- Ni2Al3 (P-3m1), free-standing 0.4 nm thick (11-20) film, 2 atomic layers: RPBE on rescaled r2SCAN geometries (remark: not checked against measurements) excess energy over the bulk crystal (0 K) 0.662 eV/atom, excess energy per nominal surface area (0 K) 1.52 J/m²
- cubic nickel (Fm-3m), free-standing 0.99 nm diameter [110] nanowire, 18 atoms/cell: PBEsol (remark: not checked against measurements) excess energy over the bulk crystal (0 K) 0.699 eV/atom, excess energy per nominal surface area (0 K) 2.66 J/m²